We ran LAK on r²SCAN geometries on In₂O₃ (cubic, Ia-3) with 6.25% Ce occupancy of the In sublattice (1.9×10²¹ cm⁻³) (periodic array of neutral dopants, site beside 6 O, at the undoped r2SCAN lattice, site symmetry 2, no spin-orbit coupling) (remark: not checked against measurements; another form is close in energy, and other methods may prefer it; dopant states pin the Fermi level, so the carrier count is an estimate) and found that its mean energy of the minority-spin Ce f level in the conduction band (above the valence band edge) is 5.15 eV, its bottom of the minority-spin Ce f level in the conduction band (above the valence band edge) is 4.54 eV, its top of the minority-spin Ce f level in the conduction band (above the valence band edge) is 5.61 eV, its filling of the minority-spin Ce f level in the conduction band is 0.0 % and its share on Ce of the minority-spin Ce f level in the conduction band is 86 %.